(2×1) Si(001) with H termination everywhere else, band of the rock of SiH2 bonded to Cl and Sn (one mode per cell) at the reacting site after the step SiH2Cl2(g) → SiH2Cl* + Cl* (at the two atoms of one dimer (bare Si and bare Sn)), supercell cross-section 2.4 nm² | r²SCAN+rVV10 (remark: the product may have lower forms) | participation of the named motion in the band 78 %
α-cristobalite SiO2(101) with 4.9 single silanols per nm², band of the umbrella of CH3 bonded to O (mixed with the antisymmetric deformation of CH3 bonded to C; one mode per cell) at the reacting site after the step O-H* + Hf(MeCp)2Me(OMe) → O-Hf(MeCp)2(OMe)* + CH4, 1.6 nm² cell | r²SCAN+rVV10 (remark: the product may have lower forms) | participation of the named motion in the band 58 %